DFT results

Q: What does B3LYP-D4/C-PCM with no outer waters give for the uncharged aqueous species [Cu(NO3)(OH)(H2O)4] (octahedral, doublet, ligand bound by 1 O; ligand, in any protonation state: nitrate)?
A: The Cu–O(ligand) bond length is 2.049 Å, the r(Cu-OH) is 1.889 Å, the d_min(Cu–OH2) is 2.092 Å and the d_max(Cu–OH2) is 2.417 Å.